Q: What does r²SCAN give for VTaMoIr (No. 216)?
A: The bulk modulus is 267 GPa.

Task: estimate the PET-OMat-S (machine-learned potential) result for Pt$_{4}$HgCu$_{5}$ (No. 123).
Answer: bulk modulus 157 GPa

Task: estimate the Stillinger-Weber (force field) result for mercury selenide (No. 160).
Answer: bulk modulus 52 GPa
As measured, HgSe (zincblende, F-43m) has a bulk modulus of 51.7 GPa.

Task: estimate the rVV10 result for SnWS4 (R3m).
Answer: bulk modulus 47 GPa

Task: estimate the r²SCAN result for Mo$_{4}$Ag (No. 87).
Answer: bulk modulus 224 GPa

Task: estimate the PBEsol result for AgPdSn (No. 216).
Answer: bulk modulus 107 GPa

Task: estimate the PET-OMAD-S (machine-learned potential) result for barium selenide (No. 194).
Answer: bulk modulus 37 GPa
When BaSe (Fm-3m) is measured, the bulk modulus is 39.6 GPa (298 K, isothermal).

Task: estimate the PBEsol result for Nb$_{3}$Ru$_{4}$Zn (No. 166).
Answer: bulk modulus 250 GPa

Task: estimate the PBEsol result for LiAgAl2Se4 (I-42m).
Answer: bulk modulus 50 GPa

Q: What does SevenNet-l3i5 (machine-learned potential) give for RuAl3 (P63/mmc)?
A: The bulk modulus is 133 GPa.

Q: What does PBEsol give for ordered Hf$_{0.5}$Zr$_{0.5}$O$_{2}$ (No. 65)?
A: The bulk modulus is 220 GPa.

Task: estimate the PBEsol result for La$_{3}$Au$_{2}$Pb$_{4}$ (No. 12).
Answer: bulk modulus 52 GPa

Task: estimate the r²SCAN result for CaAuZn$_{2}$Ga (No. 107) (on the lattice of SrAuZn2Ga).
Answer: bulk modulus 54 GPa

Task: estimate the PBEsol result for Ni$_{8}$Sn$_{3}$ (No. 12).
Answer: bulk modulus 182 GPa

Q: What does SevenNet-l3i5 (machine-learned potential) give for LaYZn2Ga2 (P-3m1, No. 164)?
A: The bulk modulus is 67 GPa.

Q: What does LC-ωPBE give for alumina (No. 194)?
A: The bulk modulus is 242 GPa.
In experiments on Al2O3 (trigonal, R-3c), the bulk modulus is 251 GPa (polycrystal, 293 K).